Simulation summary

Within vdW-DF-C09, PdTl$_{2}$Br$_{2}$Cl$_{4}$ (I4/mmm, tetragonal) is found to have a theoretical min. direct gap of 0.511 eV.

Within DFT-HSE06, the (010) surface of In$_{2}$AlNP$_{2}$ (Imm2, orthorhombic) (slab thickness = 5.9 Å) is found to have a theoretical min. direct gap of 0.447 eV.

Within HISS+SOC, the (10-11) surface of BaGa3 (P63/mmc) (3.6 Å film) is found to have a theoretical min. direct gap of 0.547 eV.

The (100) surface of Cs2CaCl2I2 (I4/mmm) (13.5 Å film) was studied in DFT-HSE06, where its theoretical min. direct gap equals 4.644 eV.

Within HISS, the (11-20) surface of CdZn3Se2Te2 (R3m) (8.4 Å film) is found to have a theoretical min. direct gap of 2.821 eV.

Within HISS, the (100) surface of CaTiF6 (C2/m) (12.3 Å film) is found to have a theoretical min. direct gap of 7.874 eV.

A (100)-cut slab of BaZrN$_{2}$ (barium zirconium nitride) (thickness t ≈ 10 Å) was studied in DFT-HSE06, where its theoretical min. direct gap equals 1.965 eV.

Within PBEsol+D3(BJ), the (010) surface of BeZnTe$_{2}$ (beryllium zinc telluride) (Cm, monoclinic) (slab thickness = 10.3 Å) is found to have a theoretical min. direct gap of 2.281 eV.

Within HSE12+SOC, the (101) surface of cadmium(II) telluride (P4$_{2}$/mnm, tetragonal) (slab thickness = 11.9 Å) is found to have a theoretical min. direct gap of 2.226 eV. When bulk CdTe (zincblende, F-43m) is measured, the band gap is 1.56 eV (300 K).

Within TASK, an atomically thin sheet of PtTeCl$_{2}$ (P$\bar{1}$, triclinic) (1-layer slab) is found to have a theoretical min. direct gap of 2.006 eV.

Within DFT-HSE06, ordered Ga$_{0.8}$Al$_{0.2}$Sb (I$\bar{4}$m2, tetragonal) is found to have a theoretical min. direct gap of 0.943 eV. Experimentally, Ga0.8Al0.2Sb (alloy, F-43m) has a band gap of 0.94 eV (300 K, cast ingot, p-type 8.6e17 to 2.8e18 cm-3, optical).

Within DFT-HSE06, the (11$\bar{2}$0) surface of ordered In$_{0.5}$Al$_{0.5}$Se (R3m, rhombohedral) (slab thickness = 5.6 Å) is found to have a theoretical min. direct gap of 1.530 eV.

Within HISS, ScAgSe$_{2}$ (scandium silver selenide) (P2$_{1}$2$_{1}$2$_{1}$, orthorhombic) is found to have a theoretical min. direct gap of 2.110 eV.

Within HISS, the (010) surface of SrCa4O5 (C2/m) (6.8 Å film) is found to have a theoretical min. direct gap of 3.852 eV.

Within HISS, the (001) surface of NiSeS (P2$_{1}$3, cubic) (slab thickness = 11.3 Å) (remark: doubtful) is found to have a theoretical min. direct gap of 0.434 eV.

Within HSE12s, the (100) surface of KNaLaNbO$_{5}$ (P4/nmm, tetragonal) (slab thickness = 11.5 Å) is found to have a theoretical min. direct gap of 4.296 eV.